Calculated properties

We ran DFT (r2SCAN) on Ti substituting for Ge (6-fold site) in γ-Ge3N4 (space group Fd-3m) (1 in 24) and found that its theoretical largest spacing between adjacent energy levels near the Fermi level is 2.096 eV and its theoretical HOMO-LUMO gap is 2.096 eV.